Computed values

crystal & case & method & remark & result \\
\hline
4H-SiC:Tl (P63mc, [Tl] = 1.3×10²¹ cm⁻³, 2.78% of Si sites) & ordered array of neutral impurities on hexagonal (h) sites, 4 nearest-neighbor C, pure host's r2SCAN lattice, local symmetry 3m, spin-orbit coupling neglected & LAK on r2SCAN geometries & not checked against measurements; another form is close in energy, and other methods may prefer it; the valence band edge is ill-defined & calculated center energy of the second-lowest minority-spin in-gap band relative to E$_v$ 0.47 eV; calculated E$_{min}$ − E$_{VBM}$ of the second-lowest minority-spin in-gap impurity band 0.21 eV; calculated E$_{max}$ of the second-lowest minority-spin gap-state band above the VB edge 0.65 eV; electron occupancy of the next-to-lowest minority-spin impurity band in the gap 18 %; Tl site projection of the second-lowest impurity band in the minority-spin gap 17 %; fraction of the second-lowest minority-spin in-gap impurity band localized on the neighbors of Tl 38 % \\
7.6×10²⁰ cm⁻³ Zn-doped SiC (polytype 3C, F-43m, C-site dopant fraction 1.56%) & neutral dopants on a regular lattice, r2SCAN cell of the dopant-free crystal, SOC off & LAK on r2SCAN geometries & not checked against measurements & calculated center energy of the second-lowest minority-spin in-gap band relative to E$_v$ 2.18 eV; calculated E$_{min}$ − E$_{VBM}$ of the second-lowest minority-spin in-gap impurity band 2.04 eV; calculated E$_{max}$ of the second-lowest minority-spin gap-state band above the VB edge 2.31 eV; electron occupancy of the next-to-lowest minority-spin impurity band in the gap 6 %; Zn site projection of the second-lowest impurity band in the minority-spin gap 28 %; fraction of the second-lowest minority-spin in-gap impurity band localized on the neighbors of Zn 31 % \\
germanium-doped AlP (F-43m) with a dopant concentration of 3.8×10²⁰ atoms/cm³ (1.56% of the phosphorus replaced) & periodically repeated neutral impurity with 3m point symmetry, at the pure host's r2SCAN lattice constants, SOC not included & TASK on r2SCAN geometries & not checked against measurements; another form is close in energy, and other methods may prefer it; the valence band edge is ill-defined & calculated center energy of the second-lowest minority-spin in-gap band relative to E$_v$ 0.81 eV; calculated E$_{min}$ − E$_{VBM}$ of the second-lowest minority-spin in-gap impurity band 0.70 eV; calculated E$_{max}$ of the second-lowest minority-spin gap-state band above the VB edge 0.94 eV; electron occupancy of the next-to-lowest minority-spin impurity band in the gap 0.0 %; Ge site projection of the second-lowest impurity band in the minority-spin gap 40 %; fraction of the second-lowest minority-spin in-gap impurity band localized on the neighbors of Ge 16 % \\
Mg-doped 3C-SiC (F-43m) with 3.12% of the Si sites substituted (1.5×10²¹ cm⁻³) & neutral dopants on a regular lattice, r2SCAN cell of the dopant-free crystal, SOC off & TASK on r2SCAN geometries & not checked against measurements; its carriers are neither clearly free nor bound; the valence band edge is ill-defined & calculated center energy of the second-lowest minority-spin in-gap band relative to E$_v$ 0.50 eV; calculated E$_{min}$ − E$_{VBM}$ of the second-lowest minority-spin in-gap impurity band 0.42 eV; calculated E$_{max}$ of the second-lowest minority-spin gap-state band above the VB edge 0.58 eV; electron occupancy of the next-to-lowest minority-spin impurity band in the gap 3 %; Mg site projection of the second-lowest impurity band in the minority-spin gap 4 %; fraction of the second-lowest minority-spin in-gap impurity band localized on the neighbors of Mg 42 % \\